Calculated properties

Task: estimate the PET-MAD-S 1.6 (machine-learned potential) result for In3Al3N5P in P3m1, No. 156.
Answer: lowest zone-center optical phonon frequency (negative if imaginary) 46.34 cm^-1

Task: estimate the DFT (PBE) result for Ga in Cmce, No. 64.
Answer: lowest zone-center optical phonon frequency (negative if imaginary) 68.26 cm^-1

Q: What does DFT (PBEsol) give for Zr2SnSiO8 in Pmmm, No. 47?
A: The lowest zone-center optical phonon frequency (negative if imaginary) is -117.3 cm^-1, the one-third of the trace of the high-frequency dielectric tensor is 4.656 and the long-wavelength refractive index n_∞ averaged over polarisation directions is 2.158.

Q: What does WC give for LiNiAl2 in Fm-3m, No. 225?
A: The lowest zone-center optical phonon frequency (negative if imaginary) is 217.1 cm^-1.